Relaxed structures from a DFT study of interstitial C near the interface of SiO2 on the polar faces of 4H-SiC (model 3)

They can include metastable forms and reference structures, such as a clean host or a free molecule. Learned potentials proposed many of the starting structures, and made any amorphous part.

A periodic cell (C92H8O62Si119, charge -1, net moment 1 μB), relaxed in HSE06:
281
Lattice="11.0972 0 0 -0.4268 11.089 0 -0.2774 0.1456 26.3739" pbc="T T T"
C 4.124 4.494 0.61
C 3.262 7.487 0.591
C 8.025 0.781 0.683
C 5.022 1.524 0.712
C 10.122 3.012 0.748
C 7.137 3.757 0.707
C 5.498 9.64 0.689
C 0.027 0.054 0.763
C 1.948 2.182 0.756
C 1.146 5.22 0.756
C 9.288 5.97 0.812
C 6.305 6.706 0.78
C 0.325 8.174 0.806
C 8.504 8.966 0.822
C 2.401 10.413 0.843
Si 3.707 2.752 1.242
Si 9.761 1.263 1.29
Si 6.731 2.021 1.325
Si 8.845 4.244 1.345
Si 5.845 4.977 1.319
Si 2.861 5.74 1.268
Si 4.999 7.938 1.311
Si 4.178 10.882 1.292
Si 0.719 3.497 1.352
Si -0.112 6.457 1.383
Si 8.019 7.202 1.372
Si 2.021 8.659 1.384
Si 10.217 9.445 1.419
Si 7.167 10.175 1.373
Si 1.616 0.545 1.633
C 9.718 1.278 3.211
C 6.717 2.021 3.211
C 3.712 2.764 3.17
C 0.737 3.502 3.241
C 8.846 4.24 3.233
C 5.849 4.981 3.206
C 2.876 5.733 3.182
C 8.004 7.217 3.249
C 4.996 7.943 3.207
C 7.156 10.162 3.245
C 4.158 10.89 3.205
C -0.107 6.463 3.263
C 2.029 8.669 3.269
C 10.165 9.428 3.293
C 1.603 0.546 3.421
Si 8.428 2.512 3.849
Si 5.425 3.257 3.828
Si 2.449 4.005 3.835
Si 4.573 6.218 3.841
Si 6.29 0.298 3.855
Si 3.334 1.052 3.893
Si 0.3 1.796 3.916
Si 10.555 4.74 3.873
Si 7.564 5.477 3.852
Si 1.601 6.947 3.879
Si 9.714 7.699 3.891
Si 6.71 8.434 3.859
Si 3.732 9.172 3.87
Si 8.867 10.655 3.882
Si 0.756 9.889 3.954
C 6.288 0.3 5.745
C 8.422 2.519 5.742
C 5.429 3.263 5.725
C 2.451 4.008 5.736
C 7.563 5.482 5.742
C 4.574 6.224 5.735
C 6.706 8.435 5.748
C 3.318 1.052 5.776
C 0.307 1.794 5.791
C 10.559 4.747 5.761
C 1.599 6.958 5.769
C 9.705 7.702 5.776
C 3.727 9.181 5.762
C 0.748 9.907 5.823
C 8.854 10.654 5.769
Si 1.599 0.56 6.411
Si 9.698 1.292 6.389
Si 6.708 2.029 6.358
Si 3.729 2.781 6.377
Si 0.745 3.522 6.39
Si 8.849 4.252 6.366
Si 5.851 4.992 6.36
Si 2.875 5.729 6.384
Si -0.11 6.473 6.397
Si 7.992 7.208 6.377
Si 5 7.944 6.382
Si 2.029 8.677 6.418
Si 10.129 9.422 6.42
Si 7.141 10.155 6.38
Si 4.159 10.901 6.393
C 6.702 2.029 8.235
C 8.854 4.263 8.241
C 5.846 4.998 8.242
C 1.593 0.565 8.299
C 9.699 1.293 8.257
C 3.72 2.783 8.254
C 0.747 3.526 8.271
C 2.868 5.737 8.269
C -0.109 6.489 8.28
C 7.994 7.215 8.254
C 4.994 7.946 8.266
C 2.022 8.688 8.301
C 10.128 9.43 8.303
C 7.138 10.151 8.262
C 4.148 10.903 8.271
Si 7.138 3.763 8.842
Si 10.973 0.071 8.928
Si 7.989 0.793 8.867
Si 4.986 1.546 8.887
Si 2.026 2.297 8.921
Si 10.129 3.019 8.873
Si 4.135 4.5 8.897
Si 1.164 5.255 8.913
Si 9.278 5.997 8.891
Si 6.29 6.727 8.882
Si 3.292 7.453 8.935
Si 0.317 8.21 8.949
Si 8.423 8.926 8.928
Si 5.427 9.669 8.901
Si 2.446 10.414 8.929
C 7.979 0.784 10.729
C 10.127 3.015 10.741
C 7.14 3.766 10.7
C 10.963 0.085 10.824
C 4.971 1.546 10.768
C 2.026 2.312 10.819
C 4.122 4.505 10.784
C 1.154 5.266 10.801
C 9.29 6.01 10.773
C 6.294 6.734 10.755
C 3.28 7.454 10.837
C 8.43 8.919 10.829
C 5.42 9.665 10.781
C 2.441 10.425 10.819
C 0.323 8.231 10.856
Si 6.7 2.032 11.296
Si 8.858 4.268 11.309
Si 5.854 5.001 11.307
Si 1.586 0.582 11.427
Si 9.645 1.314 11.41
Si 0.718 3.542 11.398
Si 5.001 7.938 11.423
Si 7.133 10.153 11.399
Si 4.156 10.903 11.43
Si 3.739 2.795 11.482
Si 2.847 5.726 11.476
Si -0.108 6.505 11.459
Si 7.99 7.185 11.467
Si 2.035 8.719 11.512
Si 10.127 9.454 11.494
C 6.691 2.011 13.104
C 8.884 4.284 13.125
C 5.835 5.006 13.111
C 1.581 0.624 13.293
C 9.591 1.333 13.314
C 0.685 3.559 13.266
C 4.998 7.902 13.288
C 7.125 10.133 13.255
C 4.178 10.898 13.319
C 2.833 5.711 13.415
C -0.087 6.526 13.363
C 7.984 7.144 13.403
C 2.06 8.759 13.446
C 10.129 9.481 13.417
C 3.767 2.804 13.463
Si 6.323 0.342 13.812
Si 0.214 1.834 13.8
Si 8.262 2.68 13.847
Si 3.329 1.037 13.932
Si 5.63 3.327 13.89
Si 10.491 4.805 13.868
Si 7.51 5.293 13.881
Si 4.606 6.156 13.86
Si 6.687 8.4 13.939
Si 8.774 10.686 13.95
Si 2.36 3.959 14.024
Si 1.621 7.033 14.037
Si 9.688 7.721 14.004
Si 0.754 10.028 14.023
Si 3.847 9.171 14.062
C 7.15 3.754 15.093
O 6.511 0.526 15.423
O 0.04 1.944 15.402
O 4.784 5.832 15.442
O 10.193 4.926 15.494
H 9.715 7.726 15.484
O 6.58 8.421 15.525
O 3.317 0.828 15.55
O 1.984 3.731 15.649
O 8.561 10.712 15.579
O 1.718 7.215 15.673
O 4.187 9.115 15.673
O 0.824 10.332 15.651
H 7.154 3.74 16.177
Si 7.231 11.076 16.448
Si 0.934 2.745 16.472
Si 2.193 0.235 16.56
Si 5.461 8.821 16.814
Si 4.78 5.986 17.043
Si 10.504 4.952 17.079
Si 1.869 6.808 17.236
O 1.629 1.576 17.294
O 8.049 1.224 17.414
O 6.577 9.94 17.354
O -0.113 3.464 17.464
O 0.662 5.819 17.504
O 3.248 6.057 17.518
O 5.593 7.287 17.451
O 5.397 4.66 17.717
O 2.238 10.536 17.829
O 9.339 5.566 18.011
O 4.387 9.295 18.116
O 1.705 7.882 18.428
Si 7.691 1.647 18.906
O 7.068 3.135 18.953
Si 5.701 3.973 19.134
C 4.051 9.48 19.381
Si 2.473 10.493 19.414
Si 9.645 6.214 19.483
O 10.457 7.621 19.52
O 6.63 0.653 19.628
O 4.475 3.017 19.57
O 9.063 1.624 19.774
Si 0.869 8.178 19.786
O 1.126 9.761 20.042
O 2.969 0.888 20.124
O 8.206 6.485 20.116
O 5.936 5.09 20.275
O 10.471 5.092 20.335
Si 3.852 2.09 20.746
O 5.999 7.698 20.678
Si 6.791 6.328 20.841
Si 4.888 8.846 20.883
Si 6.33 0.538 21.221
O 1.337 7.464 21.176
Si 9.088 1.661 21.378
O 5.052 1.437 21.614
O 5.648 10.093 21.655
O 3.029 3.042 21.761
Si 10.444 4.449 21.812
O 7.623 1.22 21.941
O 9.521 3.128 21.867
O 3.762 8.241 21.909
O 10.12 0.594 22.009
O 2.937 5.705 22.118
Si 2.523 7.275 22.254
O 0.804 4.152 22.412
O 7.108 6.024 22.407
Si 2.405 4.256 22.606
O 9.732 5.509 22.789
O 8.75 9.596 23.292
Si 8.319 5.858 23.441
Si 9.487 11.028 23.457
O 2.064 7.595 23.823
O -0.146 11.024 24.142
O 2.79 4.173 24.2
O 8.616 7.212 24.25
Si 8.052 8.683 24.427
O 9.004 0.806 24.469
O 5.368 4.234 24.627
O 7.947 4.79 24.578
O 6.447 8.592 24.554
O 7.074 2.393 24.696
O 3.958 9.116 24.695
O 5.959 11.074 24.681
O 4.095 6.424 24.79
Si 3.168 7.736 25.043
Si 3.962 4.839 25.115
Si 7.577 0.97 25.202
Si 6.808 3.865 25.23
Si 5.384 9.655 25.207
Si 0.809 0.397 25.582
O 1.349 1.969 25.732
O 8.556 9.346 25.807
O 1.732 10.559 25.812
H 4.758 1.651 25.988
H 9.874 3.189 26.025
H 0.811 5.357 26.033
H 9.035 6.133 26.098
H 6.049 6.855 26.06
H 0.045 8.331 26.083

A periodic cell (C92H8O62Si119, charge -2), relaxed in HSE06:
281
Lattice="11.0972 0 0 -0.4268 11.089 0 -0.2774 0.1456 26.3739" pbc="T T T"
C 4.116 4.503 0.605
C 3.247 7.496 0.606
C 0.007 0.063 0.749
C 8.004 0.789 0.673
C 5.008 1.53 0.708
C 1.934 2.19 0.749
C 10.11 3.019 0.744
C 7.121 3.759 0.726
C 5.48 9.644 0.697
C 1.136 5.227 0.753
C 9.278 5.979 0.819
C 6.292 6.709 0.781
C 0.314 8.179 0.8
C 8.489 8.96 0.804
C 2.378 10.422 0.826
Si 3.696 2.761 1.226
Si 9.74 1.267 1.269
Si 6.719 2.023 1.318
Si 0.707 3.504 1.341
Si 8.832 4.249 1.336
Si 5.832 4.98 1.314
Si 2.854 5.748 1.259
Si 4.986 7.944 1.306
Si 7.155 10.178 1.349
Si 4.163 10.885 1.275
Si -0.121 6.464 1.375
Si 8.005 7.207 1.367
Si 2.008 8.667 1.376
Si 10.2 9.451 1.394
Si 1.597 0.55 1.612
C 9.711 1.281 3.201
C 6.711 2.021 3.209
C 3.706 2.768 3.163
C 0.732 3.506 3.235
C 8.843 4.243 3.231
C 5.843 4.984 3.207
C 2.871 5.735 3.179
C 7.999 7.218 3.248
C 4.992 7.944 3.208
C 7.154 10.161 3.233
C 4.149 10.893 3.197
C -0.11 6.466 3.259
C 2.023 8.676 3.265
C 10.16 9.432 3.28
C 1.597 0.55 3.407
Si 6.287 0.297 3.839
Si 8.424 2.513 3.836
Si 5.421 3.258 3.817
Si 2.446 4.008 3.824
Si 7.561 5.478 3.843
Si 4.569 6.22 3.832
Si 6.707 8.437 3.848
Si 3.328 1.054 3.877
Si 0.294 1.799 3.9
Si 10.553 4.743 3.863
Si 1.599 6.951 3.868
Si 9.712 7.704 3.877
Si 3.728 9.175 3.858
Si 0.751 9.894 3.939
Si 8.863 10.657 3.865
C 6.291 0.297 5.735
C 8.427 2.518 5.734
C 5.432 3.261 5.718
C 2.454 4.008 5.729
C 7.568 5.481 5.737
C 4.577 6.223 5.729
C 6.711 8.434 5.741
C 3.319 1.052 5.765
C 0.311 1.795 5.781
C 10.565 4.747 5.755
C 1.604 6.959 5.761
C 9.711 7.703 5.768
C 3.73 9.181 5.754
C 0.751 9.909 5.813
C 8.859 10.653 5.76
Si 6.714 2.027 6.342
Si 5.856 4.989 6.345
Si 1.603 0.561 6.398
Si 9.705 1.29 6.377
Si 3.732 2.78 6.363
Si 0.75 3.521 6.38
Si 8.856 4.25 6.352
Si 2.879 5.728 6.371
Si -0.102 6.473 6.384
Si 8 7.207 6.362
Si 5.005 7.943 6.366
Si 2.033 8.678 6.405
Si 10.135 9.423 6.407
Si 7.147 10.154 6.364
Si 4.162 10.901 6.376
C 9.713 1.288 8.249
C 6.716 2.026 8.223
C 3.729 2.781 8.243
C 8.868 4.256 8.23
C 5.857 4.993 8.228
C 8.011 7.211 8.243
C 7.153 10.148 8.249
C 1.602 0.564 8.29
C 0.758 3.522 8.266
C 2.878 5.733 8.259
C -0.093 6.485 8.27
C 5.005 7.942 8.251
C 2.032 8.685 8.291
C 10.142 9.428 8.295
C 4.158 10.901 8.255
Si 7.153 3.761 8.825
Si 10.987 0.067 8.924
Si 8.005 0.79 8.852
Si 4.999 1.545 8.866
Si 2.037 2.293 8.915
Si 10.143 3.012 8.867
Si 4.148 4.497 8.882
Si 1.176 5.249 8.906
Si 9.298 5.988 8.874
Si 6.305 6.722 8.859
Si 3.303 7.448 8.917
Si 0.328 8.205 8.941
Si 8.441 8.924 8.913
Si 5.44 9.667 8.877
Si 2.455 10.413 8.914
C 8.002 0.78 10.717
C 4.992 1.546 10.744
C 10.148 3.004 10.738
C 7.162 3.766 10.682
C 6.317 6.727 10.729
C -0.113 0.078 10.827
C 2.043 2.304 10.817
C 4.142 4.5 10.769
C 1.174 5.256 10.797
C 9.321 5.995 10.753
C 3.298 7.446 10.818
C 8.457 8.915 10.817
C 5.441 9.662 10.755
C 2.457 10.422 10.804
C 0.341 8.221 10.854
Si 6.721 2.033 11.269
Si 8.882 4.259 11.3
Si 5.874 4.997 11.289
Si 1.606 0.576 11.435
Si 9.666 1.305 11.415
Si 0.736 3.533 11.403
Si 8.025 7.169 11.424
Si 5.023 7.931 11.38
Si 7.154 10.149 11.372
Si 4.175 10.905 11.393
Si 3.761 2.791 11.467
Si 2.869 5.717 11.466
Si -0.084 6.491 11.463
Si 2.055 8.713 11.491
Si 10.154 9.448 11.502
C 6.718 2.015 13.07
C 8.912 4.272 13.115
C 5.859 5.005 13.095
C 5.032 7.898 13.243
C 7.148 10.123 13.232
C 1.608 0.615 13.311
C 9.612 1.318 13.327
C 0.706 3.546 13.273
C 8.034 7.12 13.335
C 4.205 10.904 13.272
C 3.798 2.799 13.436
C 2.862 5.698 13.406
C -0.055 6.508 13.379
C 2.096 8.75 13.414
C 10.169 9.475 13.442
Si 6.346 0.351 13.771
Si 0.237 1.824 13.827
Si 8.282 2.673 13.842
Si 4.631 6.155 13.84
Si 6.747 8.366 13.822
Si 3.366 1.039 13.926
Si 5.654 3.321 13.87
Si 10.509 4.784 13.899
Si 7.537 5.28 13.86
Si 2.39 3.938 14.021
Si 1.664 7.029 14.036
Si 9.718 7.705 13.995
Si 3.877 9.18 13.974
Si 8.793 10.668 13.962
Si 0.817 10.018 14.063
C 7.164 3.748 15.076
O 6.534 0.591 15.368
O 0.057 1.94 15.425
O 4.825 5.924 15.431
O 6.731 8.248 15.43
O 3.425 0.834 15.533
O 10.17 4.86 15.519
H 9.693 7.689 15.474
O 2.051 3.665 15.636
O 4.282 9.157 15.586
O 8.512 10.643 15.579
O 1.82 7.265 15.652
O 1.011 10.273 15.691
H 7.162 3.735 16.161
Si 7.199 11.117 16.439
Si 1.008 2.689 16.495
Si 5.607 8.748 16.5
Si 2.399 0.178 16.622
Si 4.727 6.037 17.041
Si 10.522 4.93 17.113
Si 1.884 6.834 17.229
O 6.392 9.953 17.22
O 1.686 1.485 17.275
O 8.111 1.208 17.385
O 0.603 5.937 17.393
O 5.317 7.482 17.436
O 0.034 3.485 17.493
O 3.19 5.94 17.466
O 5.499 4.807 17.684
O 2.659 10.581 17.864
O 9.387 5.492 18.109
O 1.813 7.905 18.414
O 7.059 3.139 18.802
Si 7.698 1.652 18.892
Si 5.749 4.024 19.087
O 6.662 0.598 19.457
O 4.465 3.14 19.472
O 10.553 7.623 19.468
Si 2.554 10.748 19.536
Si 9.695 6.238 19.558
O 4.708 9.017 19.582
O 9.068 1.729 19.746
Si 0.922 8.322 19.728
O 1.1 9.923 19.793
O 2.721 1.223 20.015
O 8.254 6.589 20.148
O 6.026 5.132 20.211
C 4.096 10.263 20.245
O 10.49 5.143 20.471
Si 3.821 2.222 20.671
Si 5.971 0.278 20.956
Si 6.879 6.278 20.95
O 6.077 7.581 21.231
O 1.371 7.754 21.184
Si 4.983 8.855 21.183
Si 8.87 1.686 21.36
O 4.969 1.492 21.507
O 7.406 1.248 21.747
O 3.128 3.233 21.724
O 5.993 10.014 21.847
O 9.365 3.159 21.894
Si 10.426 4.362 21.893
O 9.981 0.655 21.99
O 3.84 8.114 22.143
O 2.624 5.77 22.167
Si 2.456 7.373 22.314
O 0.768 3.897 22.442
O 7.324 5.618 22.373
Si 2.332 4.262 22.621
O 9.918 5.435 22.999
O 8.781 9.58 23.304
Si 9.421 11.061 23.413
Si 8.432 5.741 23.496
O 1.954 7.672 23.897
O -0.201 11.096 24.111
O 2.792 4.176 24.21
O 8.534 7.182 24.194
Si 8.031 8.67 24.392
O 8.939 0.794 24.473
O 5.406 4.359 24.643
O 6.431 8.611 24.595
O 6.992 2.407 24.709
O 8.049 4.75 24.709
O 3.91 9.153 24.742
O 5.879 11.103 24.716
O 4.03 6.459 24.792
Si 3.113 7.773 25.048
Si 3.954 4.873 25.097
Si 7.515 0.984 25.177
Si 6.812 3.886 25.246
Si 5.352 9.668 25.203
Si 0.775 0.42 25.547
O 1.33 1.986 25.729
O 8.578 9.284 25.796
O 1.694 10.573 25.8
H 4.752 1.656 25.984
H 9.859 3.203 26.021
H 0.803 5.365 26.029
H 9.022 6.147 26.104
H 6.036 6.863 26.061
H 0.041 8.333 26.078
